{"formula": "Na3H2I", "sg": "#71", "xc": "HSE06 hybrid DFT", "calculated direct gap E_g,dir [eV]": 4.972}
{"formula": "ScBi4SbTe9", "sg": "#8", "case": "2D sheet, 2 layers", "xc": "HSE06+D3(BJ)", "calculated direct gap E_g,dir [eV]": 1.178}
{"formula": "Sr2TeBr2", "sg": "#164", "case": "(11-20) face, 4.7 Å film", "xc": "HSE12", "calculated direct gap E_g,dir [eV]": 4.213}
{"formula": "MgZn2SSe2", "sg": "P3m1", "xc": "optPBE-vdW", "calculated direct gap E_g,dir [eV]": 1.477}